Simulation summary

Compound	Functional	Remark	Result
amorphous 54La$_2$O$_3$·46Al$_2$O$_3$	DFT (r2SCAN)	a learned potential made the glass	low-frequency dielectric constant 18.0
amorphous Si$_{77}$B$_{18}$C$_5$ (2.479 g/cc)	r2SCAN+rVV10	a learned potential made the glass	tensile modulus 136 GPa; average coordination number 4.11; average distance between bonded atoms 2.198 Å; energy of formation 0.331 eV per atom; pressure 0.95 GPa
amorphous Si$_{11.5}$As$_{37}$Se$_{51.5}$	r2SCAN+D3	a learned potential made the glass	ΔE$_f$ -0.133 eV per atom
amorphous Si37Ge21Ag5Se37	r2SCAN with HSE06's shift	a learned potential made the glass; this method failed a lab check: Tauc gap, between like materials	calculated Tauc band gap 0.966 eV
amorphous Al$_{0.81}$Hf$_{0.19}$O$_{1.389}$N$_{0.137}$	DFT (r2SCAN)	a learned potential made the glass	low-frequency dielectric constant 10.8
amorphous Mo$_{46}$Ni$_{27}$W$_{27}$	DFT (r2SCAN)	a learned potential made the glass	mass density 12.47 g cm⁻³; average coordination number 12.6; average distance between bonded atoms 2.772 Å; energy of formation 0.261 eV per atom
amorphous 44.3SnO$_2$·19.8In$_2$O$_3$·35.9ZrO$_2$	DFT (r2SCAN)	a learned potential made the glass	low-frequency dielectric constant 17.0
amorphous Si53C47 at 2.670 g/cm³	r2SCAN with HSE06's shift	a learned potential made the glass; this method failed a lab check: refractive index	real part of the refractive index at 633 nm 3.067
amorphous Ge$_{27}$Sb$_{39}$Se$_{34}$	r2SCAN with HSE06's shift	a learned potential made the glass	real part of the refractive index at 1550 nm 4.487
amorphous Hf oxynitride with 42% N	r2SCAN with HSE06's shift	a learned potential made the glass	calculated Tauc band gap 3.31 eV; real part of the refractive index at 633 nm 2.430
amorphous Ge$_6$Sb$_{29}$Se$_{65}$	r2SCAN+rVV10	a learned potential made the glass	mass density 4.964 g cm⁻³; tensile modulus 18.5 GPa; average coordination number 2.57; average distance between bonded atoms 2.580 Å; energy of formation -0.165 eV per atom
amorphous 58.2ZrO$_2$·22Ta$_2$O$_5$·19.9Nb$_2$O$_5$	DFT (r2SCAN)	a learned potential made the glass	low-frequency dielectric constant 21.4